| Formula | Space group | System | Functional | Remark | Bulk modulus [GPa] |
|---|---|---|---|---|---|
| Mo3Ni2AgAl15 | Cm | - | SevenNet-0 (machine-learned potential) | - | 111 |
| In2TeS4 | No. 12 | - | HSE06+D3 | - | 13 |
| Nb2VW | P4/mmm | - | PBEsol | - | 213 |
| CaLa2O4 | No. 227 | on the lattice of CaY2O4 | CAM-B3LYP | - | 188 |
| Sr2RuPd3Ga4 | P-4m2 | - | PET-OMat-S (machine-learned potential) | - | 79 |
| Mg2VO3 | Immm | - | MACE-MPA-0 (machine-learned potential) | - | 128 |
| PtAl | P63/mmc | - | PET-OMat-S (machine-learned potential) | - | 147 |
| GaIn4AsBi4 | No. 160 | - | PET-OMat-S (machine-learned potential) | - | 32 |
| Rh4IrPtAl6 | P4/mmm | - | PET-OMat-S (machine-learned potential) | - | 193 |
| ordered PbS0.8Se0.2 | No. 87 | - | PET-OMat-S (machine-learned potential) | - | 49 |
| Zn4HgS4Te | No. 8 | - | Stillinger-Weber (force field) | - | 84 |
| CrFe3 | No. 166 | - | MACE-MPA-0 (machine-learned potential) | - | 163 |
| CdHg7S5Se3 | No. 156 | - | Stillinger-Weber (force field) | - | 61 |
| MgAl2GeN4 | No. 121 | - | HSE06 | - | 193 |
| Na2AlF5 | No. 71 | on the lattice of Ag2AlF5 | PET-MAD-S 1.6 (machine-learned potential) | - | 38 |
| Pt7Sn | No. 225 | - | LDA | - | 274 |
| Ba2CoOsO6 | No. 225 | - | PBEsol | not the ground state | 152 |
| PdCo6Sn4 | No. 156 | - | PET-OMat-S (machine-learned potential) | - | 105 |
| Rb2LaBiTe4 | No. 10 | at 1 GPa | PET-OMat-S (machine-learned potential) | - | 29 |
| Rb2PdO2 | No. 71 | - | MACE-MPA-0 (machine-learned potential) | - | 44 |
| In2Se3S2 | Cm | - | HSE06 | - | 19 |
| Ti5Co7 | No. 164 | - | SevenNet-l3i5 (machine-learned potential) | - | 193 |
| 3R-AgScO2 | - | - | PBEsol | - | 137 |
| Mo2GaC | No. 160 | - | PET-OMAD-S (machine-learned potential) | - | 179 |